Simulation summary

- AgBiSe3Sr (P2_1/m): evGW@r²SCAN computed widest gap near the Fermi level 1.716 eV, computed gap between filled and empty levels 1.716 eV
- Ir3Rh(100) (I4/mmm), 5.7 Å thick film: HSE06 computed band gap 0.00 eV